transition-state theory on rev-vdW-DF2//r²SCAN+rVV10 (no better than guessing on published processes) predicts that the initial uptake of HfCl4 after the inhibitor trimethylamine (100 Pa; a full layer wherever it stays) on bare Ru(0001) versus amorphous HfO2 with 6.7 OH per nm² (precursor at 10 Pa) (remark: this method missed its lab check on sticking probabilities; first steps on ideal surfaces, not a film's selectivity; one patch of a glass that a learned potential made; this approach missed its lab check on selectivity; uptake on HfO2 may be too high; uptake on Ru(0001) is rough) has a log10 of the uptake rate on Ru(0001) over that on HfO2 (150 °C) of -3.7 and a log10 of the uptake rate on Ru(0001) over that on HfO2 (250 °C) of -3.9.